Simulation summary

Within PET-OMat-S (machine-learned potential), ordered TiTa$_{1.5}$Nb$_{1.5}$C$_2$ [P3m1] (-0.5% uniaxial strain along [0001]) is found to have a strain energy of 0.353 meV/atom and a σ (uniaxial, tension positive) of -1.672 GPa.

Within DFT-PBE, ordered Ge$_{0.7}$Si$_{0.3}$ [R3m] (+1% biaxial strain in the (11-20) plane) is found to have a unit cell dimension c of 49.47 Å, a ρ of 4.275 g/cm³, a mean nearest-neighbour (NN) spacing of 2.442 Å, a shortest Ge nearest-neighbour distance of 2.445 Å, a longest Ge–neighbour distance in the first coordination sphere of 2.513 Å and an out-of-plane strain ε$_⊥$ for the (11-20) orientation of -0.394 %.

Within DFT-PBE, Pb$_3$Si$_5$ [P3m1] (+4.5% shear strain between [11-20] and [1-100]) is found to have a D(E) averaged from about 0.2 eV below to about 0.2 eV above E$_F$ of 0.265 states/eV per atom.

Within HSE06@PBE, wurtzite CdSe [P63mc] (-0.8% biaxial strain in the (0001) plane) is found to have a calculated direct band gap of 1.438 eV. As measured, unstrained CdSe (P63mc) has a band gap of 1.7 eV (300 K).

B4PN3 [P-43m] was studied in B3LYP, where its calculated band-gap energy equals 3.5 eV.

Within DFT-PBEsol, MnFeCoAl [F-43m] is found to have a D(E) averaged from about 0.2 eV below to about 0.2 eV above E$_F$ of 1.015 states/eV per atom, an average Fermi velocity of 0.950 10⁵ m/s, a spin polarisation of the electronic states near the Fermi level of 96.42 %, a Voigt–Reuss–Hill shear modulus of 86.75 GPa, an E$_{VRH}$ of 229.5 GPa and a single-crystal elastic constant C11 of 256.6 GPa.

ordered HfGe$_{0.5}$Si$_{0.5}$O$_4$ [I-4] (+2% biaxial strain in the (100) plane) was studied in DFT-PBE, where its directionally averaged hole effective mass (harmonic mean) equals 1.401 m_0 and its average in-plane stress (σ$_{xx}$ + σ$_{yy}$)/2 (tensile > 0) equals 6.726 GPa.

In$_3$Ga$_3$NAs$_5$ [Pm] (+1.6% uniaxial strain along [001], other dimensions held) was studied in PET-OMat-S (machine-learned potential), where its strain energy equals 2.287 meV/atom and its σ (uniaxial, tension positive) equals 1.861 GPa.

Within DFT-PBEsol, ordered Sn$_{0.5}$Si$_{0.5}$O$_2$ [I4$_1$md] (-1.2% biaxial strain in the (001) plane) is found to have a directionally averaged hole effective mass (harmonic mean) of 1.321 m_0, a strain energy of 3.503 meV/atom and an average in-plane stress (σ$_{xx}$ + σ$_{yy}$)/2 (tensile > 0) of -4.335 GPa.

Sn$_2$CGe [P-6m2] was studied in DFT (LDA) (remark: doubtful: it includes the strain energy of another functional's geometry), where its E$_{form}$ equals 1.2 eV atom⁻¹.

Within rev-vdW-DF2, CuFeSeTe [Pmm2] (+0.8% biaxial strain in the (001) plane) is found to have a D(E) averaged from about 0.4 eV below to about 0.4 eV above E$_F$ of 0.413 states/eV per atom, a maximum local spin moment of 2.857 Bohr magnetons, a strain energy of 0.449 meV/atom and an average in-plane stress (σ$_{xx}$ + σ$_{yy}$)/2 (tensile > 0) of 0.542 GPa.

Within rVV10, ordered W$_{0.75}$Mo$_{0.25}$Se$_2$ [Imm2] (+1.5% uniaxial strain along [001]) is found to have a calculated band-gap energy of 0.9 eV.